Crystal & Case & Theory & Remark & Result \\
\hline
orthorhombic-phase (100) Hf$_{0.5}$Zr$_{0.5}$O$_2$ on top of a-SiO$_2$ & O atom (bonded to 1 Zr at 2.08 Å and 2 Hf at 2.10 to 2.23 Å; 1.9 Å into the orthorhombic Hf0.5Zr0.5O2 from the interface) in a stack & r2SCAN ΔSCF on HSE06 geometries & atoms' shifts narrowly missed their lab check; one small model of the interface; the alloy is an ordered stand-in & O 1s XPS chemical shift referenced to the mean line in the interior of the orthorhombic Hf$_{0.5}$Zr$_{0.5}$O$_2$ 0.05 eV \\
Mo(110)–amorphous Al$_2$O$_3$–Mo(110) junction with O added at an areal density of 6.2 nm⁻² & O atom (bonded to 3 Al at 1.76 to 1.87 Å; 2.7 Å from the defect's centre; 3.7 Å into the amorphous Al2O3 from the electrode's outer plane) at an O vacancy (1.2 Å outside the electrode's outer plane) in a stack & r2SCAN ΔSCF & atoms' shifts narrowly missed their lab check; one small model of the interface; the stack has a lower, rebuilt form & O 1s binding energy shift with respect to the same atom without the defect 0.02 eV \\
a-InGaZnO (In:Ga:Zn = 5:1:6) & O atom (of a hydroxyl; neighbours Ga at 2.05 Å (which has 5 O), Zn at 2.12 Å (5 O), In at 2.22 Å (5 O); H at 0.984 Å; 0.98 Å from the defect) at interstitial H (charge +1; as a hydroxyl; nearest metals Zn at 2.6 Å, Ga at 2.7 Å, Zn at 2.8 Å, Zn at 2.8 Å and In at 2.9 Å) & LAK ΔSCF on r2SCAN geometries & a learned potential made the glass; without the cell's charged background, about 0.2 eV higher per unit of positive charge & O 1s BE shift vs. mean O BE of the defect-free film 2.22 eV \\
amorphous InGaZnO$_4$ & O atom (neighbours Ga at 1.84 Å (which has 4 O), Zn at 1.86 Å (4 O), In at 2.21 Å (6 O); 2.34 Å from the defect) at an O vacancy holding one H (charge +1; as H on metal; the missing O was bonded to 1 In and 2 Ga; nearest metals Ga at 1.9 Å, Ga at 2.1 Å, In at 2.3 Å, Zn at 2.8 Å and Zn at 3.1 Å) & HSE06 ΔSCF on r2SCAN geometries & not checked against measurements; a learned potential made the glass; includes a lasting rearrangement of the glass; without the cell's charged background, about 0.2 eV higher per unit of positive charge & O 1s BE shift vs. mean O BE of the defect-free film -0.06 eV \\